Simulation summary

We ran r2SCAN meta-GGA on Ni2RhAl4 (I4/mmm) and found that its density of states within about 0.4 eV of the Fermi level is 0.773 states/eV per atom.
When CoZrHfSi2 (100) (I-4m2, tetragonal) (3.8 Å thick film) is calculated with HSE06 hybrid DFT, the calculated band gap is 0.0 eV.
When potassium incorporated on the strontium sublattice (K_Sr) in ZnPtSrBa (R3m, rhombohedral) (1 out of 7) is calculated with GGA-PBEsol, the density of states within about 0.4 eV of the Fermi level is 0.689 states/eV per atom.
When K2MnI3Cl3 (Fmm2) is calculated with r2SCAN+rVV10, the net moment is 0.3 μB per atom.